Simulation summary

GaCrF₆ in R3̄, no. 148 was studied in r2SCAN+U (remark: not an altermagnet), where its transport spin polarization for the optimal current direction equals 0.00 %, its maximal altermagnetic spin-splitting energy equals 0.00 eV and its average AM spin splitting equals 0.000 eV.
Co8N in Fm-3m was studied in r²SCAN (remark: not an altermagnet), where its transport spin polarization for the optimal current direction equals 0.00 %, its maximal altermagnetic spin-splitting energy equals 0.00 eV and its average AM spin splitting equals 0.000 eV.